Computed values

When orthorhombic Ho2Ni2Cd3 (Cmmm) is calculated with r2SCAN, the shear modulus is 25 GPa and the Young's modulus is 68 GPa.